rev-vdW-DF2 gives a sheet of beta-V2O5 [P21/m] (1 layer) an ionisation energy of 9.09 eV. PET-MAD-S 1.6 (machine-learned potential) gives the neutral C interstitial in epsilon-FeSi-type NiSi (32-atom supercell, Si-rich conditions) an E_form of 2.94 eV. optB88-vdW predicts that an ultrathin sheet of Ag1 Cl1 O4 Pb4 [P4/n] (1-layer slab) has an ionisation energy of 5.52 eV. RPBE predicts that a (100)-oriented intermetallic AgNiIn surface [I4mm] (d_slab = 4.7 Å) (remark: doubtful) has an electronic DOS in a window of about ±0.2 eV centered on the Fermi energy of 0.855 states/eV per atom.